Calculated properties

At the r2SCAN level, Ba2Si in Pnma shows a phonon free energy at 50 K of 17 meV atom⁻¹, a phonon free energy at 100 K of 8 meV atom⁻¹, a phonon free energy at 200 K of -24 meV atom⁻¹, a phonon free energy at 298 K of -67 meV atom⁻¹, a phonon free energy at 600 K of -245 meV atom⁻¹ and a phonon free energy at 1000 K of -541 meV atom⁻¹.